First-principles data

According to r2SCAN+rVV10, tetrakis(dimethylamido)zirconium adsorbed on clean Ru(0001) (1.01 nm² of surface per supercell) (remark: crowded by its periodic images) has a shortest distance from the molecule's Zr to the surface's Ru of 2.85 angstrom, a shortest distance from the molecule's N to the surface's Ru of 2.22 angstrom, a Δd_max(Zr–N)/d0 upon adsorption of 5 % and a total Bader charge of the adsorbed molecule of -0.02 e.